DFT results

body-centered cubic V by LAK (remark: not checked against measurements) → product of bulk resistivity and electron mean free path, ρ₀λ, for constant mean free path 3.65 ×10⁻¹⁶ Ω m²
rock-salt LuTe [Fm-3m], r2SCAN structure by r2SCAN (remark: without dispersion, so weakly bound layers or chains may lie too far apart; the lattice has imaginary phonons at 295 K in one or more functionals) → product of bulk resistivity and electron mean free path, ρ₀λ, for constant mean free path 11.5 ×10⁻¹⁶ Ω m²
tetragonal SiTa2 [I4/mcm], structure optimized with r2SCAN by PBEsol → ρλ along the a axis at constant λ 19.0 ×10⁻¹⁶ Ω m², product of bulk resistivity and electron mean free path for current along c, with constant mean free path 14.8 ×10⁻¹⁶ Ω m², constant-mean-free-path ρλ (harmonic mean over the three principal axes) 17.4 ×10⁻¹⁶ Ω m²
ZrCuSiAs [P4/nmm], r2SCAN structure by PBEsol → ρλ along the a axis at constant λ 24.6 ×10⁻¹⁶ Ω m², product of bulk resistivity and electron mean free path for current along c, with constant mean free path 55.5 ×10⁻¹⁶ Ω m², constant-mean-free-path ρλ (harmonic mean over the three principal axes) 30.2 ×10⁻¹⁶ Ω m²